1. Si (elemental silicon) (No. 227), ordered alloy with Be substituting for 1 of 16 Si atoms, cell formula Si15Be, SG F-43m, charge 0, shear plane (111), shear direction [11-2], other σ_ij = 0: DFT (r2SCAN) relative volume change at 1.4% shear strain 0.0 %, relative volume change at 3.5% shear strain 0.0 %, relative volume change at 7% shear strain -0.1 %, relative volume change at 10.5% shear strain -0.3 %, relative volume change at 14% shear strain -0.6 %, relative volume change at 17.5% shear strain -0.9 %
2. InP (indium monophosphide) (No. 216), ordered alloy with C substituting for 1 of 8 In atoms, cell formula In7CP8, SG F-43m, charge 0, shear plane (111), shear direction [11-2], other σ_ij = 0: DFT (r2SCAN) relative volume change at 21% shear strain -2.2 %, relative volume change at 22.8% shear strain -2.8 %, relative volume change at 24.5% shear strain -5.3 %